{"compound": "Si0.5Ge0.5(100), with OH on each dimer's Si and H on its Ge, on alternate sides of the row", "system": "reaction Ge-H* + SiMe3(NMe2) → Ge-SiMe3* + HNMe2 (SiMe3(NMe2) = (dimethylamino)trimethylsilane), 1.22 nm² cell", "method": "r2SCAN+rVV10", "remark": "one random arrangement of the alloy", "d(Si–Ge) of the new bond in the product [Å]": 2.41}
{"compound": "low-density amorphous InGaZnO4 (5.24 g/cm³)", "system": "O atom (neighbours Zn at 1.81 Å (which has 3 O), Ga at 1.83 Å (4 O), In at 2.10 Å (4 O); 3.99 Å from the defect) at an O vacancy holding one H (charge +1; as H on metal; the missing O was bonded to 2 In and 1 Ga; nearest metals In at 2.0 Å, Ga at 2.0 Å, In at 2.1 Å, Ga at 3.0 Å and In at 3.5 Å)", "method": "HSE06 on r2SCAN geometries", "remark": "such values missed their lab check; a learned potential made the glass", "C_Q (e²qQ/h) of ¹⁷O [MHz]": 5.94, "EFG tensor asymmetry": 0.12}
{"compound": "c-Si", "system": "Ge_Si-H_i complex, net spin 0 μB at charge +1 and 1 μB at charge 0", "method": "DD-r2SCAN", "remark": "one charge is never the lowest (negative U); such values missed their lab check", "vertical emission energy for radiative capture of an electron by the defect in charge state +1 [eV]": 0.21, "E_opt (vertical), electron photoionization to the conduction band from charge 0 [eV]": 0.30, "E_em for hole capture at q = 0 (vertical, if radiative) [eV]": 0.85, "vertical photoionization energy for hole emission from charge state +1 [eV]": 0.93}
{"compound": "CH2CHCHCCH2* → CH2CCHCCH2* + H* on Mo(111)", "method": "optB88-vdW//rev-vdW-DF2", "remark": "the same calculation in rev-vdW-DF2 missed its lab check", "E_TS − E_IS, with the adsorbed reactant as initial state [eV]": 0.61, "energy of the activated complex relative to the reactant in the gas phase [eV]": -2.89}